- MgSiO3 in non-crystalline form, reaction Si-O + HF → Si-F + H-O of one molecule with one Si-O bond, at a representative 1.61 Å Si–O bond, with the attacked Si coordinated by 4 O, and the leaving O by 2 Si and 1 Mg at 126° and 130° to that bond: transition-state theory on r2SCAN+rVV10 (remark: not checked against measurements; a learned potential made the glass; other bonds change too; the search is unsure in glasses with a metal; the attacked bond doesn't fully break; a higher saddle may lie on the way; no tunnelling or back reaction) reaction rate per bond at 400 °C in equilibrium with a gas reservoir at 1 bar (log10 of the value in s⁻¹) -4.3, reaction rate per bond at 900 °C in equilibrium with a gas reservoir at 1 bar (log10 of the value in s⁻¹) -0.1
- wurtzite aluminum nitride (space group P6_3mc, #186), Pt_Al, defect charge -3, Pt in a relaxed off-site position, scattering by free carriers excluded, 1e20 defects per cm³, mean over crystal directions: r2SCAN + T-matrix and Boltzmann transport (remark: this method missed its lab check on dopants that give free carriers; the defect's scattering is probably a little low) relative reduction in κph (300 K) 78 %, excess thermal resistivity at 300 K 10 m K/kW